Calculations on substitutional chromium on the gallium site in CuAu-I ordered InGaAs₂ (P4̄m2) (total magnetic moment 3 μB for q = 0 and 4 μB for q = -1) with DD-r2SCAN yield a (-/0) thermodynamic transition level above the valence band edge of 0.53 eV and a (-/0) thermodynamic transition level below the conduction band edge of 0.12 eV.